Simulation summary

Within transition-state theory on PBEsol, one Au adatom at the triangular-microfaceted B step of the Ru(0001) surface (remark: the same calculation in r2SCAN+rVV10 missed its lab check on barriers) is found to have a Γ_hop per path for step descent at 25 °C of 68000 s⁻¹, a Γ_hop per path for step descent at 100 °C of 1.9e+06 s⁻¹, a Γ_hop per path for step descent at 250 °C of 8.2e+07 s⁻¹ and a Γ_hop per path for step descent at 400 °C of 6.7e+08 s⁻¹. Within transition-state theory on r2SCAN+rVV10 with PBEsol's prefactor, a single Zn adatom at a densely packed step edge of V(110) (remark: this method missed its lab check on barriers; the program warned about an electronic state) is found to have a Γ_hop per path for step descent at 25 °C of 0.72 s⁻¹, a Γ_hop per path for step descent at 100 °C of 230 s⁻¹, a Γ_hop per path for step descent at 250 °C of 170000 s⁻¹ and a Γ_hop per path for step descent at 400 °C of 6.6e+06 s⁻¹. one Ir adatom at the triangular-microfaceted B step of the Os(0001) surface was studied in transition-state theory on r2SCAN+rVV10 (remark: this method missed its lab check on barriers), where its Γ_hop per path for step descent at 25 °C equals 1.4e+08 s⁻¹, its Γ_hop per path for step descent at 100 °C equals 8.6e+08 s⁻¹, its Γ_hop per path for step descent at 250 °C equals 7e+09 s⁻¹ and its Γ_hop per path for step descent at 400 °C equals 2.2e+10 s⁻¹. a single Pt adatom at an A step (with a square microfacet) of Ag(111) was studied in transition-state theory on PBEsol with r2SCAN+rVV10's prefactor (remark: the same calculation in r2SCAN+rVV10 missed its lab check on barriers; the adatom is metastable, as it's lower once it enters or rearranges the surface), where its Γ_hop per path for step descent at 25 °C equals 2.8e-05 s⁻¹, its Γ_hop per path for step descent at 100 °C equals 0.066 s⁻¹, its Γ_hop per path for step descent at 250 °C equals 450 s⁻¹ and its Γ_hop per path for step descent at 400 °C equals 60000 s⁻¹. a single Mg adatom at a densely packed step edge of Rh(100) was studied in transition-state theory on PBEsol (remark: the same calculation in r2SCAN+rVV10 missed its lab check on barriers), where its Γ_hop per path for step descent at 25 °C equals 0.0017 s⁻¹, its Γ_hop per path for step descent at 100 °C equals 2.2 s⁻¹, its Γ_hop per path for step descent at 250 °C equals 8000 s⁻¹ and its Γ_hop per path for step descent at 400 °C equals 740000 s⁻¹. Within transition-state theory on PBEsol with r2SCAN+rVV10's prefactor, a lone aluminum adatom at a B step on Al(111) whose edge has silver in every second site (remark: the same calculation in r2SCAN+rVV10 missed its lab check on barriers; the adatom is metastable, as it's lower once it enters or rearranges the surface; the added element's arrangement is assumed) is found to have a Γ_hop per path for step descent at 25 °C of 3.8e+06 s⁻¹, a Γ_hop per path for step descent at 100 °C of 5.5e+07 s⁻¹, a Γ_hop per path for step descent at 250 °C of 1.2e+09 s⁻¹ and a Γ_hop per path for step descent at 400 °C of 6.3e+09 s⁻¹. a single Ni adatom at a B step (with a triangular microfacet) of Pd(111) was studied in transition-state theory on RPBE with PBEsol's prefactor (remark: the same calculation in r2SCAN+rVV10 missed its lab check on barriers; the slab's magnetism may be an artefact), where its Γ_hop per path for step descent at 25 °C equals 63 s⁻¹, its Γ_hop per path for step descent at 100 °C equals 8700 s⁻¹, its Γ_hop per path for step descent at 250 °C equals 2.4e+06 s⁻¹ and its Γ_hop per path for step descent at 400 °C equals 5.4e+07 s⁻¹. a single Rh adatom at a densely packed step edge of Ni(100) was studied in transition-state theory on RPBE (remark: the same calculation in r2SCAN+rVV10 missed its lab check on barriers), where its Γ_hop per path for step descent at 25 °C equals 6.2e-09 s⁻¹, its Γ_hop per path for step descent at 100 °C equals 9e-05 s⁻¹, its Γ_hop per path for step descent at 250 °C equals 4.9 s⁻¹ and its Γ_hop per path for step descent at 400 °C equals 2100 s⁻¹. Within transition-state theory on r2SCAN+rVV10 with PBEsol's prefactor, one Fe adatom at the triangular-microfaceted B step of the Pt(111) surface (remark: this method missed its lab check on barriers; the slab's magnetism may be an artefact) is found to have a Γ_hop per path for step descent at 25 °C of 14 s⁻¹, a Γ_hop per path for step descent at 100 °C of 2600 s⁻¹, a Γ_hop per path for step descent at 250 °C of 1e+06 s⁻¹ and a Γ_hop per path for step descent at 400 °C of 2.8e+07 s⁻¹. Within transition-state theory on r2SCAN+rVV10, a single Ni adatom at a densely packed step edge of Au(100) (remark: this method missed its lab check on barriers) is found to have a Γ_hop per path for step descent at 25 °C of 8.6e-07 s⁻¹, a Γ_hop per path for step descent at 100 °C of 0.0050 s⁻¹, a Γ_hop per path for step descent at 250 °C of 98 s⁻¹ and a Γ_hop per path for step descent at 400 °C of 23000 s⁻¹. a single Al adatom at an A step (with a square microfacet) of Hf(0001) was studied in transition-state theory on RPBE with PBEsol's prefactor (remark: the same calculation in r2SCAN+rVV10 missed its lab check on barriers; the program warned about an electronic state; the slab's magnetism may be an artefact), where its Γ_hop per path for step descent at 25 °C equals 0.00013 s⁻¹, its Γ_hop per path for step descent at 100 °C equals 0.28 s⁻¹, its Γ_hop per path for step descent at 250 °C equals 1800 s⁻¹ and its Γ_hop per path for step descent at 400 °C equals 240000 s⁻¹.